{"compound": "amorphous oxide of Ga and Zn in the atomic ratio 1:1", "system": "36 Zn atoms, defect-free, quenched sample 4", "method": "r2SCAN", "remark": "not checked against measurements; a learned potential made the glass", "initial-state contribution to the zinc 1s binding-energy shift, averaged over the 27 atoms bonded to 4 O and referenced to the average of all zinc atoms [eV]": 0.05, "initial-state contribution to the zinc 1s binding-energy shift, averaged over the 8 atoms bonded to 5 O and referenced to the average of all zinc atoms [eV]": -0.09}